First-principles data

crystal & space group & theory & shear modulus [GPa] & Young's modulus [GPa] \\
\hline
Nb$_2$Se & C2/m & GGA-PBEsol & 65 & 168 \\
MnFe3Al4 & P4/mmm & r2SCAN meta-GGA & 72 & 182 \\
Ge$_3$WO$_6$ & C2/c & r²SCAN+rVV10 & 17 & 42 \\
columbite-type nickel metavanadate & - & r²SCAN+U & 75 & 196 \\
Fe$_6$Ti$_4$O$_{15}$ & P$\bar{1}$ & r²SCAN+U & 71 & 189 \\
AcMnO$_3$ & Pm$\bar{3}$m & r2SCAN meta-GGA & 98 & 249 \\
Y$_2$CoAl$_8$ & P4/mmm & r2SCAN meta-GGA & 76 & 179 \\
SrGa2As2 & P2/m & r2SCAN meta-GGA & 41 & 99 \\
YCo$_2$B$_2$ & I4/mmm & r2SCAN meta-GGA & 114 & 275 \\
ScTa4C4 & C2/m & r2SCAN meta-GGA & 164 & 404 \\
Y$_3$Ni$_2$Ge$_3$ & Cmcm & r2SCAN meta-GGA & 67 & 164 \\
CaTb2S4 & Fd-3m & r2SCAN meta-GGA & 16 & 45 \\